DFT results

cubic CdK$_6$Cl$_8$ in Fm$\bar{3}$m, temperature: 300 by Boltzmann equation in PET-MAD, on a structure that the potential relaxed and DFT didn't => average phonon linewidth-to-frequency ratio at room temperature from the Boltzmann transport equation with a machine-learned interatomic potential 4.38 %